Q: What does DFT-r2SCAN give for a neutral Al vacancy (site 2 of 2) in TiPd4Al3 (space group R-3m) (32-atom cell, from the pure elements)?
A: The formation enthalpy is 2.07 eV.

Task: estimate the DFT-PBEsol result for the point defect Pd_{Pt}⁰ in Pt-Pd-Ni compound PtPd₂Ni₅ (space group Pmm2, #25) (32-atom cell, from the pure elements).
Answer: formation enthalpy 0.32 eV

Task: estimate the DFT-HSE06 result for the (101̄0) surface of magnesium lead sulfide (MgPb₃S₄) (space group R3̄m, #166) (3.5 Å film).
Answer: calculated bandgap 1.03 eV

Q: What does HSE12s give for the point defect P_{S} (site 1 of 8) in hafnium zirconium niobium sulfide (Hf₂ZrNbS₈) (space group P3m1, #156) (1 in 24)?
A: The density of electronic states g(E) within roughly 0.4 eV on either side of the Fermi level is 0.239 states/eV per atom.

Q: What does EV93 give for WInO4 (space group I41/a)?
A: The density of electronic states g(E) within roughly 0.4 eV on either side of the Fermi level is 0.401 states/eV per atom.

Task: estimate the DFT-r2SCAN result for calcium ruthenium iron oxide (Ca₃RuFe₂O₉) (space group P3̄m1, #164).
Answer: cell volume per atom 11.1 Å³/atom

Task: estimate the PET-OMat-S (machine-learned potential) result for cesium iron fluoride (Cs₂FeF₆) (space group P3̄m1, #164) (remark: without LO-TO splitting).
Answer: highest phonon wavenumber at q = 0 (without LO–TO splitting) 519 cm⁻¹

Q: What does DFT-r2SCAN give for the point defect Hf_{Zr}⁰ in Hf₂ZrSiC₄ (space group P3m1, #156) (32-atom cell)?
A: The calculated largest spacing between adjacent energy levels near the Fermi level is 1.329 eV and the calculated gap between the highest occupied and lowest unoccupied levels is 1.329 eV.

Q: What does MVS give for Ag substituting for Fe in Fe2P2O7 (space group C2/m) (1 in 6)?
A: The total magnetization of the cell is 21 μB and the largest single-site spin moment (m_max) is 3.853 μB.

Q: What does DFT-r2SCAN give for lanthanum aluminum sulfide (LaAl₃S₆) (space group R3, #146)?
A: The harmonic mean of the directional hole effective masses is 0.589 m0, the GH is 31.74 GPa, the isotropic Young's modulus in the Voigt–Reuss–Hill (VRH) scheme is 83.62 GPa, the polycrystalline Poisson's ratio ν (Hill average) is 0.318, the longitudinal sound velocity vl (polycrystalline) is 5.804 km s⁻¹ and the polycrystalline transverse sound velocity is 3.002 km s⁻¹.

Task: estimate the DFT-PBEsol result for the (100) surface of Mg-Ti-Ga compound MgTi₂Ga₂ (space group P4/mbm, #127) (10.4 Å film).
Answer: calculated bandgap 0.00 eV

Q: What does DFT-PBEsol give for ZrPd14Sn (space group P4/mmm)?
A: The density of electronic states g(E) within roughly 0.4 eV on either side of the Fermi level is 1.006 states/eV per atom.